Computed values

According to r2SCAN + spin-orbit coupling, BeCdSi2As4 (I-4) has an undoped Seebeck coefficient α at 900 K (scattering rate ∝ DOS) of 151 uV/K.